Relaxed structures from a DFT study of interstitial O near the interface of amorphous Al2O3 on amorphous InGaZnO4

They can include metastable forms and reference structures, such as a clean host or a free molecule. Learned potentials proposed many of the starting structures, and made any amorphous part.

A periodic cell (Al52Ga20In20O159Zn20, net moment 2 μB), relaxed in r2SCAN:
271
Lattice="11 0 0 0 11 0 0 0 25.6374" pbc="T T T"
O 7.647 9.476 0.178
O 10.018 4.676 0.289
O 0.375 10.02 0.262
Ga 8.115 3.827 0.457
In 2.757 3.953 0.462
Zn 7.009 0.262 0.647
Zn 3.637 0.61 0.628
O 5.769 7.289 0.705
In 3.678 7.553 1.051
O 1.513 7.822 1.148
In 9.469 9.169 1.053
O 6.019 3.273 1.153
Zn 10.837 3.116 1.347
O 3.986 5.421 1.309
Ga 5.883 5.484 1.335
In 0.123 6.266 1.299
O 7.796 5.439 1.362
O 3.405 9.895 1.524
O 0.318 1.206 1.641
O 3.192 2.24 1.642
O 9.002 2.783 1.748
Zn 1.549 9.727 1.855
O 1.03 4.498 2.144
O 5.88 0.335 2.355
O 8.814 10.668 2.445
O 9.658 7.528 2.506
Ga 5.824 2.178 2.564
Ga 10.378 0.443 3.02
O 4.246 7.812 3.099
O 6.178 5.715 3.226
Zn 8.311 5.961 3.161
Ga 2.846 2.068 3.421
O 0.376 9.811 3.438
In 4.293 9.959 3.434
Zn 8.832 2.951 3.642
O 0.991 6.731 3.627
O 7.144 2.135 3.878
O 4.6 2.699 3.906
Ga 1.329 4.881 3.972
Ga 10.715 8.049 3.961
O 2.853 0.371 4.068
In 7.386 10.963 4.134
Zn 4.892 4.702 4.172
Zn 2.808 7.19 4.216
O 9.309 4.652 4.316
O 1.644 3.029 4.378
O 10.106 1.514 4.492
In 5.941 7.43 4.453
O 5.985 9.481 4.516
O 3.124 5.271 4.634
Zn 1.576 10.234 5.02
O 7.9 6.966 5.069
O 2.893 8.854 5.157
Ga 5.689 2.408 5.542
O 8.77 10.082 5.478
Zn 0.096 2.972 5.672
O 6.132 4.209 5.669
O 10.657 8.144 5.757
O 0.791 4.917 5.885
O 6.585 0.895 5.97
In 8.235 5.037 6.042
O 4.997 6.839 6.228
In 2.733 4.059 6.418
In 9.742 0.572 6.503
O 4.084 2.322 6.592
Zn 0.26 6.543 6.74
In 8.683 8.284 6.65
O 0.805 10.766 6.727
O 9.667 2.65 7.024
In 3.776 8.303 6.974
Zn 2.688 0.932 7.131
O 1.439 2.533 7.186
O 4.097 10.402 7.336
Zn 5.608 5.384 7.442
O 9.401 6.327 7.428
O 1.693 7.679 7.633
In 6.31 10.818 7.685
O 7.014 8.819 7.82
O 7.418 4.465 7.877
Ga 0.778 9.306 7.891
O 3.94 4.5 8.059
O 8.401 0.415 8.159
In 8.049 2.559 8.528
O 6.034 1.883 8.641
Ga 4.364 2.709 8.563
O 10.071 9.032 8.584
In 0.219 3.041 8.825
O 3.278 1.173 9.135
Zn 8.562 5.513 9.079
O 4.143 8.333 9.082
Ga 3.833 10.225 9.249
O 5.868 6.115 9.304
O 1.901 9.761 9.353
O 10.908 1.092 9.507
Zn 2.212 7.607 9.611
O 9.431 3.797 9.665
In 6.263 8.144 9.666
O 5.657 10.401 9.826
O 1.689 3.867 10.015
In 9.306 10.939 10.017
Zn 1.592 0.507 10.13
Ga 9.96 7.894 10.11
O 8.288 7.072 10.232
O 4.526 3.397 10.394
Ga 4.654 5.265 10.371
O 0.45 6.901 10.365
Zn 6.064 1.289 10.558
O 8.02 1.523 10.59
O 3.163 6.395 10.78
Ga 2.87 2.969 11.206
O 9.755 9.362 11.275
In 1.201 5.306 11.592
O 2.167 1.361 11.708
In 9.179 2.834 11.738
O 3.375 9.354 11.817
O 5.885 8.469 11.949
O 5.414 5.914 12.033
Zn 7.505 6.266 11.969
Ga 4.21 7.497 11.973
O 5.19 1.213 12.245
O 10.954 3.657 12.249
O 8.104 4.523 12.381
Zn 5.001 10.314 12.377
O 2.839 4.21 12.532
O 10.111 1.041 12.734
Ga 0.929 1.231 13.048
Ga 9.8 8.918 13.072
O 8.301 7.738 13.192
Ga 2.289 9.111 13.321
Zn 4.346 4.868 13.441
O 0.549 8.256 13.386
O 3.252 7.347 13.506
O 0.607 5.588 13.629
Ga 5.927 2.018 13.686
O 7.784 2.163 13.739
Ga 6.693 8.423 13.756
O 1.513 10.723 13.927
O 5.875 3.821 14.021
Al 0.072 3.972 14.04
Al 7.754 4.042 14.043
O 6.255 10.178 14.051
O 1.006 2.496 14.326
Al 0.666 6.966 14.623
O 9.495 9.925 14.556
In 9.313 1.06 14.773
O 9.447 3.779 14.818
O 7.478 5.562 15.017
O 3.121 9.22 15.103
O 5.751 7.588 15.207
O 4.138 5.68 15.336
Al 3.654 7.493 15.32
O 5.332 1.431 15.375
O 10.215 7.219 15.568
O 1.982 6.761 15.733
Al 1.946 10.41 15.671
Al 6.199 10.91 15.662
O 3.083 3.384 15.828
Al 5.842 5.662 15.815
Al 8.659 6.468 16.028
Al 9.836 8.956 16.004
Al 1.414 2.501 16.077
O 0.675 4.248 16.081
Al 2.459 5.033 16.074
O 7.847 0.279 16.208
O 2.245 0.978 16.312
O 8.206 8.229 16.333
O 10.548 1.858 16.449
Al 4.605 2.739 16.412
O 0.451 9.646 16.39
Al 9.844 3.559 16.652
O 5.762 4.077 16.778
O 5.541 9.727 16.779
Al 6.532 8.198 16.91
O 8.099 2.775 17.201
O 8.955 5.125 17.168
O 6.686 6.366 17.345
O 3.977 7.64 17.272
Al 7.319 4.289 17.6
O 2.72 10.127 17.682
Al 7.923 1.124 17.764
O 2.542 5.197 17.843
Al 4.194 9.289 17.825
O 4.289 1.888 17.911
Al 2.629 1.021 18.146
O 1.548 2.567 18.066
Al 0.978 9.558 18.108
Al 2.756 6.859 18.327
O 10.322 3.496 18.509
O 6.507 0.496 18.626
Al 1.185 4.295 18.641
O 1.391 7.92 18.568
O 10.221 9.074 18.638
Al 10.905 1.788 18.674
O 6.797 8.478 18.68
O 0.885 0.203 18.843
O 9.344 0.807 18.761
O 0.138 5.725 18.903
Al 7.241 6.771 19.12
Al 9.491 5.021 19.245
O 7.526 4.668 19.314
Al 10.723 7.413 19.314
Al 5.107 1.446 19.439
O 8.968 6.796 19.361
O 4.582 9.291 19.596
Al 9.507 10.307 19.683
Al 6.418 9.917 19.767
O 3.342 0.815 19.88
O 3.493 6.728 19.93
O 1.925 4.253 20.329
O 5.959 6.331 20.261
O 5.96 2.737 20.398
O 0.481 1.935 20.481
O 8.015 10.157 20.512
Al 1.018 0.207 20.731
Al 6.151 4.567 20.703
Al 4.894 7.724 20.699
O 5.559 0.261 20.841
O 2.067 9.723 20.839
O 9.829 4.691 21.009
Al 3.007 5.467 21.049
O 0.144 7.428 21.043
Al 3.779 10.38 20.96
O 10.47 10.399 21.109
O 6.281 8.688 21.404
Al 1.364 3.026 21.499
O 4.43 4.556 21.61
Al 6.567 1.522 21.748
Al 1.705 8.168 21.784
Al 0.179 5.745 21.885
O 8.238 2.103 22.048
O 3.706 8.304 21.973
Al 8.767 3.851 22.134
O 7.241 4.79 22.146
Al 7.636 9.546 22.129
O 1.96 6.343 22.162
O 2.787 2.411 22.415
O 1.068 0.449 22.542
O 0.709 4.105 22.682
O 3.908 10.893 22.781
Al 4.215 3.323 22.865
Al 10.655 10.242 22.881
O 6.994 0.012 22.977
O 9.118 9.031 23.003
O 5.654 2.313 23.061
Al 2.539 0.871 23.284
O 0.813 8.867 23.3
O 10.192 5.976 23.358
Al 6.685 5.669 23.616
O 5.161 6.451 23.557
Al 4.233 7.893 23.595
Al 8.766 1.71 23.781
O 9.39 3.406 23.751
Al 9.414 7.452 23.838
Al 5.396 10.803 23.758
O 10.058 0.523 24.164
O 7.702 7.065 24.196
O 5.442 9.09 24.235
Al 10.908 4.283 24.274
O 4.145 3.437 24.629
O 2.903 8.041 24.733
O 6.795 4.353 24.779
Al 5.856 2.696 24.933
O 2.195 0.688 24.963
Al 1.137 8.471 25.033
O 5.287 0.826 25.219
O 7.635 1.898 25.163
O 0.62 2.75 25.215
O 1.287 5.276 25.178
Al 6.659 8.18 25.16
O 10.351 7.729 25.342
Al 0.474 0.869 25.435

A periodic cell (Al52Ga20In20O159Zn20, charge +1, net moment 1 μB), relaxed in r2SCAN:
271
Lattice="11 0 0 0 11 0 0 0 25.6374" pbc="T T T"
Ga 8.916 3.109 0.001
O 7.652 9.418 0.169
O 0.36 9.978 0.155
In 2.737 4.039 0.449
Zn 3.506 0.713 0.615
O 5.826 7.166 0.606
Zn 6.788 0.033 0.731
O 9.265 5.149 0.731
Ga 5.866 5.264 1.04
In 3.731 7.571 1.017
O 1.552 7.847 1.137
In 9.482 9.112 1.073
O 5.845 3.198 1.173
O 3.969 5.442 1.277
O 8.175 5.674 1.277
In 0.236 6.253 1.365
O 3.415 9.963 1.503
O 2.968 2.309 1.649
O 0.392 0.961 1.683
Zn 0.165 2.895 1.694
O 9.182 2.789 1.768
Zn 1.537 9.835 1.792
O 0.946 4.496 2.304
O 5.871 0.302 2.419
O 8.82 10.584 2.469
Ga 5.924 2.15 2.6
O 9.73 7.527 2.569
O 6.343 5.62 2.96
O 4.304 7.797 3.041
Ga 10.373 0.347 3.083
Zn 8.405 6.057 3.284
In 4.297 9.945 3.444
Ga 2.89 2.092 3.462
O 0.444 9.781 3.472
Zn 8.889 2.964 3.633
O 1.083 6.751 3.65
O 7.239 2.087 3.87
O 4.653 2.689 3.885
Zn 4.998 4.702 4.016
Ga 10.811 8.056 4.001
O 2.907 0.392 4.088
Ga 1.371 4.906 4.064
Zn 2.902 7.171 4.222
In 7.398 10.919 4.171
O 9.366 4.658 4.325
In 5.97 7.357 4.349
O 10.162 1.501 4.493
O 1.706 3.037 4.462
O 6.016 9.412 4.485
O 3.225 5.247 4.603
Zn 1.641 10.256 5.038
O 7.889 6.923 5.072
O 2.96 8.863 5.121
O 8.805 10.077 5.489
Ga 5.697 2.426 5.554
O 6.18 4.223 5.586
Zn 0.153 2.973 5.719
O 10.664 8.129 5.79
O 0.863 4.952 5.94
O 6.553 0.881 5.951
In 8.287 4.973 6.063
O 5.032 6.848 6.17
In 2.798 4.075 6.433
In 9.777 0.588 6.493
O 4.113 2.34 6.611
In 8.686 8.271 6.648
O 0.835 10.777 6.732
Zn 0.28 6.558 6.802
O 9.662 2.685 6.986
In 3.839 8.323 6.952
Zn 2.7 0.958 7.167
O 1.469 2.564 7.236
O 4.106 10.422 7.336
Zn 5.641 5.422 7.411
O 9.4 6.317 7.436
O 1.734 7.71 7.629
In 6.327 10.827 7.689
O 7.037 8.828 7.825
O 7.401 4.447 7.868
Ga 0.807 9.325 7.907
O 8.43 0.426 8.133
O 4.003 4.521 8.072
In 8.072 2.552 8.526
O 6.063 1.876 8.648
Ga 4.404 2.722 8.586
O 10.102 9.046 8.613
In 0.247 3.069 8.876
Zn 8.523 5.519 9.085
O 4.173 8.341 9.063
O 3.309 1.189 9.163
Ga 3.852 10.233 9.248
O 5.92 6.136 9.292
O 1.927 9.783 9.368
O 10.932 1.108 9.524
Zn 2.255 7.622 9.601
O 9.422 3.797 9.655
In 6.29 8.164 9.682
O 5.678 10.399 9.821
O 1.742 3.902 10.018
In 9.342 10.911 9.979
Ga 9.992 7.897 10.14
Zn 1.616 0.519 10.168
O 8.32 7.078 10.249
O 4.567 3.414 10.405
Ga 4.696 5.283 10.352
O 0.495 6.919 10.373
Zn 6.091 1.268 10.568
O 8.047 1.48 10.586
O 3.204 6.409 10.771
Ga 2.907 2.986 11.21
O 9.78 9.371 11.299
In 1.263 5.343 11.599
O 2.173 1.399 11.738
In 9.161 2.815 11.727
O 3.382 9.359 11.827
O 5.444 5.925 12.026
Zn 7.527 6.264 11.98
Ga 4.232 7.506 11.98
O 5.897 8.484 11.952
O 5.207 1.22 12.248
O 10.945 3.691 12.155
O 8.127 4.517 12.397
Zn 4.999 10.323 12.401
O 2.859 4.225 12.539
O 10.133 1.101 12.794
Ga 0.955 1.275 13.098
Ga 9.806 8.914 13.095
O 8.309 7.732 13.203
Ga 2.285 9.108 13.32
Zn 4.365 4.891 13.438
O 0.554 8.241 13.405
O 3.258 7.336 13.503
Ga 5.931 2.03 13.694
O 0.633 5.562 13.671
O 7.791 2.175 13.777
Ga 6.702 8.424 13.762
Al 10.998 3.967 13.904
O 1.511 10.735 13.925
O 5.879 3.831 14.023
Al 7.758 4.049 14.06
O 6.257 10.179 14.05
O 0.993 2.593 14.354
O 9.489 9.91 14.583
Al 0.667 6.956 14.65
In 9.301 1.037 14.801
O 9.475 3.836 14.835
O 7.469 5.564 15.029
O 3.118 9.221 15.092
O 5.744 7.596 15.206
O 4.141 5.681 15.343
Al 3.663 7.497 15.317
O 5.319 1.432 15.373
O 10.217 7.205 15.598
Al 1.943 10.41 15.663
Al 6.184 10.91 15.656
O 3.066 3.385 15.848
Al 5.838 5.656 15.829
O 1.992 6.756 15.751
Al 8.658 6.454 16.039
Al 9.831 8.943 16.045
Al 1.392 2.512 16.115
Al 2.49 5.042 16.109
O 7.824 0.262 16.224
O 2.223 0.979 16.305
O 8.194 8.21 16.342
O 10.528 1.856 16.444
Al 4.587 2.73 16.418
O 0.696 4.247 16.398
O 0.461 9.633 16.375
Al 9.839 3.559 16.681
O 5.744 4.067 16.787
O 5.536 9.738 16.783
Al 6.516 8.199 16.909
O 8.073 2.756 17.2
O 8.92 5.111 17.189
O 3.986 7.659 17.275
O 6.652 6.368 17.359
Al 7.298 4.267 17.611
O 2.715 10.124 17.682
Al 7.896 1.113 17.771
Al 4.198 9.304 17.835
O 4.265 1.866 17.911
O 2.604 5.208 17.874
Al 2.605 0.997 18.147
O 1.527 2.513 18.11
Al 0.975 9.537 18.088
Al 2.769 6.873 18.325
Al 1.132 4.301 18.477
O 10.259 3.454 18.552
O 1.375 7.898 18.55
O 10.184 9.04 18.562
O 6.483 0.493 18.665
Al 10.879 1.764 18.694
O 6.784 8.488 18.686
O 0.853 0.163 18.844
O 9.316 0.775 18.76
O 0.089 5.7 18.89
Al 7.221 6.776 19.109
O 7.488 4.653 19.328
Al 9.452 4.994 19.275
Al 10.697 7.388 19.272
Al 5.062 1.419 19.437
O 8.939 6.783 19.376
O 4.584 9.311 19.611
Al 9.488 10.259 19.644
Al 6.403 9.923 19.781
O 3.348 0.772 19.892
O 3.494 6.75 19.936
O 1.865 4.257 20.264
O 5.955 6.344 20.273
O 5.916 2.759 20.363
O 0.435 1.874 20.494
O 8.009 10.131 20.518
Al 0.977 0.159 20.724
Al 6.115 4.59 20.691
Al 4.881 7.721 20.71
O 2.027 9.69 20.81
O 5.58 0.281 20.919
Al 2.985 5.433 20.982
O 0.136 7.409 20.993
Al 3.731 10.326 20.996
O 9.747 4.694 21.061
O 10.445 10.323 21.079
Al 1.354 3.007 21.407
O 6.252 8.69 21.425
O 4.396 4.526 21.586
Al 6.507 1.651 21.667
Al 1.686 8.123 21.741
Al 0.188 5.731 21.803
O 3.687 8.381 21.948
O 8.206 2.105 22.132
O 1.966 6.307 22.111
Al 7.654 9.451 22.101
Al 8.707 3.865 22.227
O 7.141 4.723 22.188
O 2.757 2.387 22.35
O 1.035 0.362 22.547
O 0.662 4.017 22.626
Al 4.172 3.296 22.848
Al 10.659 10.131 22.839
O 3.857 10.907 22.831
O 9.121 8.946 22.963
O 5.63 2.277 23.084
O 7.093 10.945 23.078
Al 2.467 0.897 23.286
O 0.807 8.778 23.274
O 10.367 6.036 23.351
O 5.152 6.532 23.43
Al 8.393 1.097 23.631
Al 6.615 5.667 23.622
Al 4.222 7.957 23.563
Al 9.45 7.411 23.838
Al 5.37 10.841 23.755
O 9.2 3.858 23.929
O 9.927 0.354 24.073
Al 10.946 4.369 24.163
O 7.724 7.017 24.15
O 5.455 9.122 24.231
O 4.052 3.38 24.608
O 2.921 8.064 24.721
O 6.503 4.51 24.943
O 2.041 0.948 24.961
Al 5.806 2.742 25.002
Al 1.136 8.427 25.017
O 7.636 1.838 25.077
Al 6.673 8.137 25.096
O 5.263 0.822 25.254
O 10.855 2.65 25.316
Al 0.298 0.826 25.407
O 1.061 5.079 25.355
O 10.34 7.681 25.371

A periodic cell (Al52Ga20In20O159Zn20, charge -2), relaxed in r2SCAN:
271
Lattice="11 0 0 0 11 0 0 0 25.6374" pbc="T T T"
O 9.952 4.857 0.219
O 7.586 9.52 0.249
In 2.683 4.093 0.392
Ga 8.277 4.012 0.461
Zn 3.617 0.646 0.618
Zn 7.02 0.365 0.731
O 5.733 7.243 0.664
O 10.94 10.707 0.795
O 1.488 7.858 1.007
O 5.947 3.337 1.124
In 3.677 7.598 1.083
In 9.417 9.264 1.103
In 0.013 6.313 1.329
Ga 5.837 5.443 1.397
O 3.925 5.456 1.367
O 7.715 5.471 1.448
Zn 10.902 3.201 1.527
O 3.312 9.935 1.501
O 3.364 2.313 1.648
Zn 1.425 9.744 1.586
O 9.048 2.761 1.657
O 1.081 4.632 2.164
O 5.732 0.405 2.326
O 0.784 1.584 2.345
Ga 5.421 2.262 2.489
O 9.586 7.618 2.539
O 8.747 10.817 2.495
Ga 10.414 0.528 2.952
O 4.18 7.933 3.115
Ga 2.426 2.021 3.249
Zn 8.227 6.017 3.204
O 6.053 5.812 3.278
O 0.346 9.843 3.427
In 4.225 10.081 3.406
Zn 8.636 2.961 3.506
O 0.916 6.829 3.628
O 6.905 2.232 3.786
O 4.402 2.82 3.955
Ga 1.313 4.991 4.005
Ga 10.654 8.155 3.985
In 7.319 0.088 4.106
O 2.855 0.478 4.178
Zn 4.763 4.76 4.151
Zn 2.724 7.314 4.208
O 9.2 4.612 4.315
O 9.942 1.557 4.5
O 1.642 3.163 4.472
In 5.873 7.532 4.459
O 5.915 9.593 4.523
O 3.056 5.436 4.724
Zn 1.518 10.308 4.969
O 7.843 7.005 5.059
O 2.808 8.916 5.224
Ga 5.636 2.478 5.42
O 8.653 10.09 5.476
Zn 10.962 3.053 5.58
O 6.052 4.29 5.679
O 10.601 8.202 5.8
O 0.703 4.968 5.917
O 6.632 1.041 5.984
In 8.132 5.058 6.022
O 5.023 6.954 6.279
In 9.675 0.603 6.42
In 2.676 4.029 6.369
O 4.088 2.335 6.614
In 8.605 8.311 6.628
O 0.737 10.796 6.716
Zn 0.184 6.579 6.752
In 3.711 8.333 6.99
Zn 2.675 0.957 7.055
O 9.662 2.669 7.057
O 1.4 2.519 7.161
O 4.101 10.442 7.341
Zn 5.537 5.4 7.398
O 9.308 6.372 7.428
In 6.281 10.871 7.624
O 1.631 7.696 7.667
Ga 0.724 9.327 7.849
O 7.362 4.46 7.88
O 6.996 8.893 7.864
O 8.386 0.434 8.126
O 3.883 4.523 8.053
In 8.019 2.561 8.492
Ga 4.35 2.723 8.519
O 10.043 9.068 8.635
O 6.013 1.869 8.662
In 0.182 3.054 8.769
O 3.241 1.206 9.142
Zn 8.5 5.521 9.058
O 4.088 8.377 9.095
Ga 3.801 10.282 9.238
O 5.83 6.151 9.273
O 1.858 9.807 9.328
O 9.39 3.811 9.648
Zn 2.176 7.674 9.632
O 10.838 1.191 9.674
In 6.209 8.173 9.655
O 5.593 10.412 9.904
In 9.286 10.892 9.943
O 1.669 3.865 9.985
Zn 1.548 0.545 10.116
Ga 9.928 7.892 10.127
O 8.261 7.066 10.243
Ga 4.616 5.268 10.309
O 4.524 3.401 10.364
O 0.435 6.929 10.406
Zn 6.047 1.316 10.562
O 8.009 1.47 10.598
O 3.142 6.407 10.766
Ga 2.861 2.955 11.149
O 9.737 9.363 11.299
In 1.234 5.316 11.559
O 2.181 1.354 11.717
In 9.206 2.796 11.654
O 3.368 9.32 11.835
Zn 7.491 6.215 11.944
O 5.405 5.887 11.996
Ga 4.206 7.473 11.976
O 5.882 8.444 11.958
O 10.956 3.674 12.164
O 5.202 1.209 12.269
Zn 5.036 10.3 12.279
O 8.128 4.477 12.373
O 2.853 4.197 12.487
O 10.157 1.095 12.805
Ga 0.98 1.243 13.089
Ga 9.808 8.87 13.075
O 8.31 7.689 13.193
Ga 2.302 9.093 13.339
Zn 4.36 4.833 13.41
O 0.571 8.224 13.409
O 3.265 7.305 13.518
Ga 5.947 1.998 13.709
O 0.657 5.541 13.652
Ga 6.707 8.402 13.746
O 7.799 2.145 13.806
Al 0.046 3.938 13.909
O 5.892 3.809 14.019
Al 7.793 4.01 14.039
O 6.299 10.16 14.043
O 1.54 10.72 13.953
O 1.073 2.575 14.328
Al 0.705 6.925 14.638
O 9.524 9.878 14.559
In 9.331 1.012 14.784
O 9.511 3.809 14.814
O 7.506 5.524 15.009
O 3.13 9.181 15.112
O 5.771 7.554 15.195
O 4.169 5.638 15.339
Al 3.688 7.455 15.322
O 5.364 1.394 15.398
O 10.252 7.176 15.582
Al 1.974 10.384 15.692
Al 6.242 10.874 15.659
Al 5.874 5.604 15.804
O 2.017 6.712 15.753
O 3.114 3.345 15.863
Al 8.691 6.419 16.025
Al 9.865 8.916 16.014
Al 1.425 2.476 16.101
Al 2.516 4.998 16.114
O 7.889 0.217 16.226
O 2.266 0.955 16.328
O 0.74 4.209 16.345
O 8.234 8.18 16.322
O 10.576 1.83 16.38
Al 4.631 2.689 16.44
O 0.478 9.62 16.399
Al 9.895 3.518 16.662
O 5.797 4.025 16.781
O 5.572 9.691 16.766
Al 6.557 8.155 16.897
O 8.136 2.716 17.187
O 8.974 5.071 17.161
O 6.71 6.326 17.33
O 4.021 7.617 17.268
Al 7.357 4.225 17.598
O 2.752 10.096 17.681
Al 7.972 1.075 17.777
Al 4.235 9.265 17.827
O 4.315 1.838 17.936
O 2.646 5.168 17.88
O 1.568 2.496 18.131
Al 1.011 9.523 18.117
Al 2.655 0.98 18.177
Al 2.81 6.838 18.334
O 10.319 3.425 18.541
Al 1.192 4.274 18.532
O 1.425 7.875 18.529
O 6.546 0.451 18.622
O 10.249 9.03 18.619
O 6.849 8.44 18.662
O 9.398 0.766 18.777
Al 10.95 1.761 18.798
O 0.139 5.686 18.813
O 0.916 0.157 18.878
Al 7.275 6.728 19.102
Al 9.519 4.974 19.248
O 7.565 4.617 19.304
Al 10.755 7.359 19.271
O 8.997 6.752 19.355
Al 5.143 1.389 19.46
O 4.641 9.249 19.582
Al 9.566 10.258 19.697
Al 6.469 9.873 19.767
O 3.374 0.749 19.907
O 3.523 6.722 19.944
O 5.988 6.276 20.224
O 1.878 4.251 20.314
O 6.007 2.688 20.387
O 8.067 10.137 20.51
O 0.512 1.869 20.575
Al 6.184 4.518 20.703
Al 4.959 7.673 20.704
Al 1.089 0.133 20.758
O 5.602 0.214 20.841
O 2.118 9.639 20.789
O 9.888 4.652 21.001
Al 3.024 5.421 21.014
O 0.218 7.366 20.977
Al 3.833 10.293 20.992
O 10.541 10.306 21.116
O 6.358 8.641 21.372
Al 1.359 3.049 21.538
O 4.432 4.476 21.54
Al 1.765 8.108 21.738
Al 6.589 1.5 21.773
Al 0.217 5.73 21.876
O 3.793 8.337 21.95
O 8.262 2.095 22.056
Al 8.828 3.827 22.145
O 7.306 4.767 22.115
Al 7.672 9.54 22.132
O 2.031 6.323 22.155
O 2.772 2.379 22.448
O 1.175 0.261 22.557
O 0.744 4.139 22.735
O 3.966 10.873 22.795
Al 4.214 3.314 22.868
Al 10.743 10.116 22.898
O 9.154 9.038 23.008
O 7.005 10.993 22.962
O 5.666 2.331 23.055
Al 2.591 0.818 23.307
O 10.201 6.054 23.306
O 5.268 6.394 23.317
O 0.883 8.643 23.318
Al 4.37 7.827 23.537
Al 6.776 5.649 23.595
Al 8.791 1.723 23.788
O 9.469 3.403 23.753
Al 5.44 10.785 23.798
Al 9.412 7.485 23.885
O 10.134 0.554 24.049
O 7.712 7.083 24.224
O 5.506 9.056 24.213
Al 10.929 4.436 24.358
O 4.151 3.519 24.612
O 3.085 7.783 24.68
O 6.912 4.343 24.757
Al 1.318 7.537 24.778
O 2.139 0.637 24.967
Al 5.906 2.739 24.95
O 7.619 1.831 25.116
O 1.259 5.665 25.079
O 5.255 0.847 25.204
Al 6.685 8.184 25.222
Al 0.446 1.037 25.287
O 0.691 2.859 25.328
O 10.316 7.847 25.364
